Computed values

DFT (PBEsol) run on orthorhombic CuIn5 [Cmmm] finished: E_form = 0.1 eV per atom
MACE-MPA-0 (machine-learned potential) run on In6NPAs4 [Pm] finished: E_form = -0.1 eV per atom
MACE-MPA-0 (machine-learned potential) run on Na2O [P63mc] finished: E_form = -1.2 eV per atom [expt.: Na2O (Fm-3m): formation enthalpy = -414.22 kJ/mol (298.15 K)]
DFT (r2SCAN) run on AuSn2Sb3 [Cm] (remark: doubtful: it includes the strain energy of another functional's geometry) finished: E_form = 0.0 eV per atom
PET-OMat-S (machine-learned potential) run on tetragonal ordered MgS0.375Se0.5Te0.125 [P4/mmm] finished: E_form = -1.2 eV per atom
PET-OMat-S (machine-learned potential) run on monoclinic Co2Cu3NiAl6 [Pm] finished: E_form = -0.4 eV per atom
r2SCAN+rVV10 run on rhombohedral SbBSe [R-3m] finished: E_form = 0.5 eV per atom
DFT (PBEsol) run on tetragonal CaPdAgSn2 [I-4m2] finished: E_form = -0.5 eV per atom
DFT-LDA run on monoclinic PdCo2Pt5Ni2 [P2/m] (remark: doubtful: it includes the strain energy of another functional's geometry) finished: E_form = 0.0 eV per atom
DFT (PBEsol) run on tetragonal VRu3 [I4/mmm] finished: E_form = -0.1 eV per atom
SG4 run on cubic Ti15Ru [Pm-3m] finished: E_form = 0.0 eV per atom
mBEEF run on tetragonal Mn3Pd4In [I4/mmm] (remark: not the ground state; doubtful: it includes the strain energy of another functional's geometry) finished: E_form = -0.5 eV per atom
DFT (r2SCAN) run on trigonal SrCd2P2 [P-3m1] finished: E_form = -0.7 eV per atom
SOGGA11 run on In5C3N [P63mc] finished: E_form = 0.7 eV per atom
DFT (r2SCAN) run on tetragonal Cu3SiTe4 [I-42m] (remark: doubtful: it includes the strain energy of another functional's geometry) finished: E_form = -0.1 eV per atom
DFT (r2SCAN) run on cubic CsYbBr3 [Pm-3m] (remark: doubtful: two programs disagree under PBEsol) finished: E_form = -2.4 eV per atom
hybrid DFT (HSE06) run on Co2Pt3Ni3 [Cm] finished: E_form = -0.3 eV per atom
DFT (r2SCAN) run on tetragonal Zr4RhCo3 [P4/mmm] finished: E_form = -0.3 eV per atom
optPBE-vdW run on Zr2TiPd2Si3 [Cmc21] (remark: doubtful: it includes the strain energy of another functional's geometry) finished: E_form = -0.8 eV per atom
DFT (PBEsol) run on tetragonal LiAlS2 (lithium aluminum disulfide) [I-42d] finished: E_form = -1.3 eV per atom
r2SCAN+D3(BJ)-ATM+SOC run on Li3MgIr4Zn4 [Cm] finished: E_form = -0.2 eV per atom
rVV10 run on trigonal ordered VReS0.5Te3.5 [P3m1] finished: E_form = -0.1 eV per atom
MS1 run on Ba2SrIn3Ge3H3 [R3] finished: E_form = -0.5 eV per atom
MACE-MPA-0 (machine-learned potential) run on orthorhombic PdFe5B2 [Immm] finished: E_form = -0.1 eV per atom
PET-OMAD-S (machine-learned potential) run on orthorhombic GeSc2S4 [Cccm] finished: E_form = -1.4 eV per atom
RPA@r2SCAN run on AlBiSiS [P3m1] finished: E_form = -0.4 eV per atom
DFT (PBEsol) run on MnCoIn [I4mm] finished: E_form = 0.1 eV per atom
DFT (r2SCAN) run on rhombohedral ordered PbSe0.75Te0.25 [R3m] finished: E_form = -0.4 eV per atom
SevenNet-0 (machine-learned potential) run on LaMg5Ga2 [Immm] finished: E_form = -0.3 eV per atom
MACE-MPA-0 (machine-learned potential) run on FeNi3 [I4/mmm] finished: E_form = -0.1 eV per atom
PET-OMat-S (machine-learned potential) run on trigonal Sb2CuTe4 [P3m1] (remark: doubtful: it includes the strain energy of another functional's geometry) finished: E_form = 0.0 eV per atom
MACE-MPA-0 (machine-learned potential) run on cubic MgTaCo2 [Fm-3m] finished: E_form = -0.1 eV per atom